We ran r²SCAN on Pb2Cd2SnS5 (space group I4mm) (biaxially strained by +1% in the (110) plane) and found that its strain energy per atom is 1.386 meV per atom and its mean in-plane stress σ∥ (positive = tensile) is 1.012 GPa. When α-WO3 (space group P4/nmm) (+0.75% shear, axes [001] and [100]) is calculated with r²SCAN, the strain energy per atom is 0.185 meV per atom and the shear component of the stress tensor is 0.467 GPa. We ran PET-OMat-S (machine-learned potential) on MoIr2Co (space group Ama2) (uniaxial strain ε = +2% along [100]) and found that its strain energy per atom is 7.365 meV per atom and its stress along the uniaxial loading direction (positive for tension) is 8.484 GPa. When Ca3WO6 (space group P21/c) (uniaxial strain ε = +2.4% along [100]) is calculated with CHGNet 0.3.0 (machine-learned potential), the strain energy per atom is 2.735 meV per atom and the stress along the uniaxial loading direction (positive for tension) is 2.749 GPa. We ran PET-MAD-S 1.6 (machine-learned potential) on Hf4NbC4 (space group I4/m) (biaxially strained by -2% in the (001) plane) and found that its strain energy per atom is 16.46 meV per atom and its mean in-plane stress σ∥ (positive = tensile) is -10.29 GPa. When IrCu2Ni (space group I4/mmm) (biaxially strained by -2.4% in the (100) plane) is calculated with PET-OMat-S (machine-learned potential), the strain energy per atom is 7.506 meV per atom and the mean in-plane stress σ∥ (positive = tensile) is -4.418 GPa. When L12 TaCo3 (space group Pm-3m) (-3% uniaxial strain along [111]) is calculated with EAM (force field), the strain energy per atom is 10.36 meV per atom and the stress along the uniaxial loading direction (positive for tension) is -8.852 GPa. We ran MACE-MPA-0 (machine-learned potential) on CuNbO3 (space group P21/c) (biaxially strained by -0.8% in the (100) plane) and found that its strain energy per atom is 0.792 meV per atom and its mean in-plane stress σ∥ (positive = tensile) is -1.373 GPa.